Computed values

r2SCAN linear response, mean field run on Ca2NiO2Cl2 [I4/mmm] finished: Néel temperature in the mean-field approximation (linear response) = 482 K
r2SCAN linear response, mean field run on La3BiFe4O12 [Pm] finished: Néel temperature in the mean-field approximation (linear response) = 872 K
PBE+U linear response, mean field run on Ni4MnO5 [R-3m], transition: Néel finished: Néel temperature in the mean-field approximation (linear response) = 383 K
r2SCAN+U linear response run on Rb2NiPdF6 [R-3m], transition: Néel finished: Néel temperature in the mean-field approximation (linear response) = 760 K, Curie-Weiss temperature from linear response = -612 K, energy width of the spin-wave dispersion from a linear-response (LR) calculation = 278 meV, spin-wave velocity (linear response) = 55.5 km s⁻¹
r2SCAN linear response, mean field run on Rb3Pd2PtF9 [P-3m1] finished: Néel temperature in the mean-field approximation (linear response) = 1071 K
r2SCAN linear response, mean field run on rock-salt manganese(II) selenide, transition: Néel finished: Néel temperature in the mean-field approximation (linear response) = 186 K
r2SCAN linear response, mean field run on Rb2NiPtF6 [P4/mmm] finished: Néel temperature in the mean-field approximation (linear response) = 726 K
r2SCAN linear response, mean field run on MnCuAs [Pnma] finished: Néel temperature in the mean-field approximation (linear response) = 709 K
r2SCAN linear response, mean field run on SrLuCuCoO5 [P4mm] finished: Néel temperature in the mean-field approximation (linear response) = 982 K
r2SCAN linear response, mean field run on chalcopyrite-type copper iron selenide finished: Néel temperature in the mean-field approximation (linear response) = 1010 K
PBE+U linear response, mean field run on KMn4AsS3 [Amm2], transition: Néel finished: Néel temperature in the mean-field approximation (linear response) = 1091 K
r2SCAN linear response, mean field run on CaFe2O2Se2 [P21/c], transition: Néel finished: Néel temperature in the mean-field approximation (linear response) = 1558 K